Calculated properties

alpha-quartz SiO2 (space group P3221), Mg on Si's site next to interstitial Na, charge 0, spin 1/2, about C1 symmetry, nucleus: Si with 4 O at 1.60 to 1.62 Å, 3.47 Å from the atom with the most spin by PBEsol on HSE06 geometries (remark: the isotropic part lacks core polarization) => Fermi-contact hyperfine coupling a for silicon-29 14.3 MHz, axial component b of the ²⁹Si hyperfine tensor (A∥ = a + 2b) -0.92 MHz
diamond cubic silicon (space group Fd-3m), Cr–In defect pair (Crᵢ–In_Si), charge 0, spin 5/2, about C3v symmetry, nucleus: Si with 3 Si at 2.33 to 2.37 Å, 1 In at 2.60 Å and 1 Cr at 2.81 Å, 2.81 Å from the atom with the most spin, mean of 3 alike by r²SCAN on HSE06 geometries (remark: the isotropic part lacks core polarization) => Fermi-contact hyperfine coupling a for silicon-29 -0.46 MHz, axial component b of the ²⁹Si hyperfine tensor (A∥ = a + 2b) -1.64 MHz
4H-silicon carbide (space group P6₃mc), Sc–Mg defect pair (Sc_Si–Mg_Si), 4H polytype, charge -1, spin 1, on the hexagonal site of Si and the quasi-cubic site of Si, about C1 symmetry, nucleus: Si with 4 C at 1.85 to 1.89 Å, 3.44 Å from the atom with the most spin by HSE06 (remark: the ground state is unsure; the isotropic part lacks core polarization) => Fermi-contact hyperfine coupling a for silicon-29 15.1 MHz, axial component b of the ²⁹Si hyperfine tensor (A∥ = a + 2b) -0.63 MHz
zinc-blende Si₀.₅Ge₀.₅, Ni dopant on a Si site, an ordered alloy, charge -1, spin 1/2, about Cs symmetry, nucleus: Si with 4 Ge at 2.39 to 2.41 Å, 3.94 Å from the atom with the most spin, mean of 2 alike by PBEsol on HSE06 geometries (remark: not the lowest state that a search found; not HSE06's ground state; the isotropic part lacks core polarization) => Fermi-contact hyperfine coupling a for silicon-29 -28.5 MHz, axial component b of the ²⁹Si hyperfine tensor (A∥ = a + 2b) -3.83 MHz